DFT results

rhombohedral InGaAl3As5 (indium gallium aluminum arsenide) in No. 160, +0.75% (0001) biaxial strain by PET-MAD-S 1.6 (machine-learned potential) -> volume 24 Å³ per atom